PBEsol on r²SCAN geometries run on Ta atom dissolved interstitially in amorphous Ru37Ta37N26, geometry-optimized from the largest cavities, site average (remark: not checked against measurements; a learned potential made the glass) finished: solution energy with bulk tantalum as the reference state = 0.11 eV
PBEsol on r²SCAN geometries run on ZrB2 (P6/mmm), Be on B's site (remark: not checked against measurements; may not be converged with the cell's size) finished: Be impurity formation energy, referenced to bulk Be and bulk B = 0.97 eV